Simulation summary

GGA-PBEsol run on CaTlAlN2 (space group Cm) (remark: doubtful) finished: hole mass (harmonic mean over directions) = 1.508 m_e
PBE+D3(BJ) run on Li2As3 (space group C2/m, no. 12) finished: hole mass (harmonic mean over directions) = 0.541 m_e